O4PdSb (space group P2/c, no. 13)
functional: DFT (r2SCAN)
EFG tensor eigenvalue V_zz for Sb: -2.90 ×10²¹ V/m²
asymmetry parameter η of the Sb EFG tensor: 0.63
Sb quadrupolar coupling constant C_Q (absolute value): 38.1 MHz
highest nuclear quadrupole resonance frequency of antimony: 10.7 MHz